DFT results

amorphous InGaZnO4 of low density (5.24 g/cm³), O atom (bonded to 2 Ga and 1 Zn; 3.58 Å from the defect) at an O vacancy holding one H (charge +1; as H on metal; the missing O was bonded to 1 In and 2 Zn; nearest metals Zn at 1.8 Å, In at 2.2 Å, Zn at 2.9 Å, Ga at 3.1 Å and Ga at 3.2 Å) / r2SCAN (remark: not checked against measurements; a learned potential made the glass; without the cell's charged background, about 0.2 eV higher per unit of positive charge; with the core hole its sign may differ) / initial-state O 1s core-level binding energy shift relative to the O average in the defect-free film 1.03 eV / initial-state O 1s core-level binding energy shift relative to the same atom in the defect-free structure 0.58 eV